DFT-r2SCAN run on Cs2B2S3O13 in P21/c finished: high-frequency dielectric constant = 2.39
DFT-HSE06 run on Ca2(CN2)F2 in P21/m finished: high-frequency dielectric constant = 2.63, lowest Γ-point optical vibrational wavenumber = 50 cm^-1, max. Gamma-point phonon frequency (incl. LO/TO splitting) = 2211 cm^-1
DFT-r2SCAN run on NaSb(PO4)2 in C2/m finished: high-frequency dielectric constant = 2.77
DFT-r2SCAN run on lithium metasilicate (Li2SiO3) in Cmc21 finished: high-frequency dielectric constant = 2.57
DFT-r2SCAN run on OsSbS in P21/c finished: high-frequency dielectric constant = 16.19, lowest Γ-point optical vibrational wavenumber = 110 cm^-1, max. Gamma-point phonon frequency (incl. LO/TO splitting) = 430 cm^-1, Pekar factor 1/ε∞ − 1/ε_0 = 0.0198
DFT-r2SCAN run on tetragonal barium tungstate finished: high-frequency dielectric constant = 3.27, lowest Γ-point optical vibrational wavenumber = 62 cm^-1, max. Gamma-point phonon frequency (incl. LO/TO splitting) = 938 cm^-1
DFT-r2SCAN run on TlLu(SO4)2 in R-3 finished: high-frequency dielectric constant = 2.92
DFT-PBEsol run on LaBiNb2O8 in C2 finished: high-frequency dielectric constant = 5.89, lowest Γ-point optical vibrational wavenumber = 83 cm^-1, max. Gamma-point phonon frequency (incl. LO/TO splitting) = 783 cm^-1, mean infrared-active phonon frequency = 121 cm^-1
DFT-r2SCAN run on KSb5S8 in Pc finished: high-frequency dielectric constant = 8.47
DFT-r2SCAN run on TlNi2S3 in R-3m finished: high-frequency dielectric constant = 16.84
DFT-r2SCAN run on RbLiPdAs2 in Cmcm finished: high-frequency dielectric constant = 11.99, lowest Γ-point optical vibrational wavenumber = 56 cm^-1, max. Gamma-point phonon frequency (incl. LO/TO splitting) = 295 cm^-1
DFT-r2SCAN run on InGaSe2S in Cc finished: high-frequency dielectric constant = 6.42, lowest Γ-point optical vibrational wavenumber = 48 cm^-1, max. Gamma-point phonon frequency (incl. LO/TO splitting) = 344 cm^-1